{"compound": "FeSb (10-10) surface", "space_group": "P6₃/mmc", "system": "t_film = 13.7 Å", "method": "PBE", "work function Φ [eV]": 4.38}
{"compound": "ordered W₀.₅Mo₀.₅N (1 0 0) surface", "space_group": "Imm2", "system": "t_film = 4.3 Å", "method": "PBE", "work function Φ [eV]": 4.24}